GaN, Zr-on-Ga substitution; a hydrogen-like model (on r²SCAN's band mass) (remark: a hydrogen-like estimate); position of the defect's donor level below E_CBM 0.03 eV; deepest defect level measured from the nearest band edge 0.03 eV
CeSiO in Cmcm, #63, (041) slab; DFT (r2SCAN); WF 3.57 eV
W₃Gd₂O₁₂ in Pbcn, #60; DFT (r2SCAN); shear elastic modulus 15 GPa; Young's modulus E 40 GPa
Cs₃P₂ in C2/c, #15; r²SCAN+rVV10; shear elastic modulus 7 GPa; Young's modulus E 19 GPa
Tl3GeTe3 in P-1; hybrid DFT (HSE06); calculated energy gap 1.19 eV
Y4Fe3Al16 in Pm, (011) surface; DFT (r2SCAN); surface energy per unit area 1.39 J m-2
ZrSc₂N₃ in Immm, #71; DFT (r2SCAN); atomic volume 11.6 Å³/atom
harmunite (Fe₂CaO₄), (410) slab; r²SCAN+U+rVV10; ionization energy 4.58 eV